Calculated properties

crystal & symmetry & method & average volume per atom [Å³ per atom] \\
\hline
monoclinic aluminum tin oxide Al$_{2}$SnO$_{5}$ & C2/c & r2SCAN+rVV10 & 10 \\
scheelite-type calcium selenate & - & r2SCAN & 12 \\
monoclinic GeSi$_{2}$N$_{4}$ & Cc & r2SCAN & 11 \\
hexagonal tungsten carbide W$_{6}$C$_{5}$ & P6$_{3}$/mcm & r2SCAN & 11 \\
orthorhombic Tc-Ru compound TcRu$_{3}$ & Pmmn & r2SCAN & 14 \\
tetragonal sodium lead nickel oxide Na$_{4}$PbNiO$_{3}$ & P4/mmm & r2SCAN & 15 \\
Bi2PoTeSe & R-3m & r2SCAN+rVV10 & 34 \\
MnCrF7 & C2221 & r2SCAN+U+rVV10 & 11 \\
BaLa3O3 & P4/nmm & r2SCAN & 24 \\
orthorhombic cobalt palladium silicide CoPd$_{5}$Si$_{3}$ & Amm2 & PBEsol & 13 \\
cubic BaY$_{2}$O$_{4}$ (barium yttrium oxide) & Fd$\bar{3}$m & r2SCAN & 18 \\
monoclinic scandium indium sulfide ScIn$_{3}$S$_{6}$ & C2/c & r2SCAN+rVV10 & 23 \\